First-principles data

Formula  Space group  Case  Functional  Remark  Hydrogen interstitial migration energy for three-dimensional diffusion [eV]
PrAlO3  R-3c, rhombohedral  ion: H, by: interstitial, directions: 3  r2SCAN (on a learned potential's structures, which DFT didn't relax again where its forces were small, with any size correction from that potential's own relaxations)  -  0.38
Ac4FeAl3O12  Im-3m  ion: H, by: interstitial, directions: 3  r2SCAN (on a learned potential's structures, which DFT didn't relax again where its forces were small, with any size correction from that potential's own relaxations)  here with no correction for the supercell's size  0.24
cubic perovskite RbUO3  -  ion: H, by: interstitial, directions: 3  r2SCAN (on a learned potential's structures, which DFT didn't relax again where its forces were small, with any size correction from that potential's own relaxations)  -  0.56